Computed values

Formula & Symmetry & Method & Remark & ΔH_f [eV per atom] \\
\hline
CO2 & Pbcn & mBEEF & doubtful: it includes the strain energy of another functional's geometry & -1.4 \\
MgTi₃ & Pm3̄m & DFT (PBEsol) & - & 0.2 \\
GaAl4P2As3 & R3m & vdW-DF2 & doubtful: it includes the strain energy of another functional's geometry & -0.7 \\
AlGa₃Au₂Ca₂ & Cm & SCAN & doubtful: it includes the strain energy of another functional's geometry & -0.7 \\
HgGe₂O₅ & P1̄ & r²SCAN+rVV10 & doubtful: it includes the strain energy of another functional's geometry & -1.5 \\
IrRu₂O₆ & P3̄m1 & MACE-MPA-0 (machine-learned potential) & - & -0.8 \\
RbLi3Ga4H4 & Pm & DFT (PBEsol) & - & -0.2 \\
dimanganese phosphide & I4/mcm & DFT (LDA) & doubtful: it includes the strain energy of another functional's geometry & -0.4 \\